Sr2Ag3AuGa4 [P-4m2] | r2SCAN meta-GGA | intraband plasma frequency 5.27 eV | root-mean-square Fermi velocity 7.39 ×10⁵ m/s | resistivity–mean free path product (ρλ) 13.6 ×10⁻¹⁶ Ω m² | smallest principal plasma frequency 3.21 eV | maximum Drude plasma frequency 6.04 eV | ρ × λ (best axis) 10.3 ×10⁻¹⁶ Ω m²
Sc3MgO [Cm] | r2SCAN meta-GGA | intraband plasma frequency 1.35 eV | root-mean-square Fermi velocity 1.64 ×10⁵ m/s | resistivity–mean free path product (ρλ) 48.7 ×10⁻¹⁶ Ω m² | smallest principal plasma frequency 1.29 eV | maximum Drude plasma frequency 1.45 eV | ρ × λ (best axis) 42.9 ×10⁻¹⁶ Ω m²
HoAu3Al7 [R-3c] | r2SCAN meta-GGA | intraband plasma frequency 3.55 eV | root-mean-square Fermi velocity 6.96 ×10⁵ m/s | resistivity–mean free path product (ρλ) 28.6 ×10⁻¹⁶ Ω m² | smallest principal plasma frequency 2.13 eV | maximum Drude plasma frequency 4.08 eV | ρ × λ (best axis) 22.3 ×10⁻¹⁶ Ω m²
Sr3Pd2Sb4 [C2/m] | r2SCAN+rVV10 | intraband plasma frequency 2.82 eV | root-mean-square Fermi velocity 4.32 ×10⁵ m/s | resistivity–mean free path product (ρλ) 29.1 ×10⁻¹⁶ Ω m² | smallest principal plasma frequency 1.99 eV | maximum Drude plasma frequency 3.30 eV | ρ × λ (best axis) 22.0 ×10⁻¹⁶ Ω m²
AgMnOTe [P4/nmm] | r2SCAN meta-GGA | intraband plasma frequency 3.61 eV | root-mean-square Fermi velocity 6.70 ×10⁵ m/s | resistivity–mean free path product (ρλ) 27.4 ×10⁻¹⁶ Ω m² | smallest principal plasma frequency 0.11 eV | maximum Drude plasma frequency 4.42 eV | ρ × λ (best axis) 18.3 ×10⁻¹⁶ Ω m²
HfNiP2 [P4/nmm] | r2SCAN meta-GGA | intraband plasma frequency 4.24 eV | root-mean-square Fermi velocity 6.05 ×10⁵ m/s | resistivity–mean free path product (ρλ) 17.9 ×10⁻¹⁶ Ω m² | smallest principal plasma frequency 2.53 eV | maximum Drude plasma frequency 4.88 eV | ρ × λ (best axis) 13.7 ×10⁻¹⁶ Ω m²
La3RhBi [Cmcm] | r2SCAN+rVV10 | intraband plasma frequency 2.30 eV | root-mean-square Fermi velocity 2.63 ×10⁵ m/s | resistivity–mean free path product (ρλ) 26.9 ×10⁻¹⁶ Ω m² | smallest principal plasma frequency 2.15 eV | maximum Drude plasma frequency 2.52 eV | ρ × λ (best axis) 22.8 ×10⁻¹⁶ Ω m²
La3Au2Zn [Cmmm] | r2SCAN meta-GGA | intraband plasma frequency 4.37 eV | root-mean-square Fermi velocity 5.28 ×10⁵ m/s | resistivity–mean free path product (ρλ) 14.6 ×10⁻¹⁶ Ω m² | smallest principal plasma frequency 4.10 eV | maximum Drude plasma frequency 4.64 eV | ρ × λ (best axis) 12.5 ×10⁻¹⁶ Ω m²